compound & system & method & remark & percentage contribution of silicon to the conduction band minimum (CBM) [%] & CBM exchange splitting ΔE_ex (minority − majority) [eV] \\
\hline
AlN (P63mc) with Si on 1.39% of the Al sites (6.7×10²⁰ cm⁻³) & periodic array of neutral dopants, at the undoped r2SCAN lattice, site symmetry m, no spin-orbit coupling & TASK on r²SCAN geometries & not checked against measurements; another form is close in energy, and other methods may prefer it & 1.6 & -0.065 \\